DFT results

Compound  Symmetry  System  lab value  Method  Result
CrSe (chromium(II) selenide)  I4/mmm, #139  transition: Néel  CrSe (NiAs type, P63/mmc): Néel temperature = 285 K  HSE06 fit to orders, Monte Carlo  T_N from exchange constants fitted to HSE06 energies of spin configurations 736 K
WSc$_{2}$Te$_{5}$  P1, #1  -  -  r2SCAN+rVV10  formation energy per atom -0.9 eV atom⁻¹